First-principles data

Formula & System & Functional & Remark & Total energy difference, heaped or upright configuration minus flat-lying configuration [eV] \\
\hline
a 6-atom Pt cluster on monolayer 1T-PtSe2 & unreacted with the surface & GGA-PBEsol & the same calculation in r2SCAN+rVV10 missed its lab check; rests on an intact structure that is metastable against reacting with the surface & -0.40 \\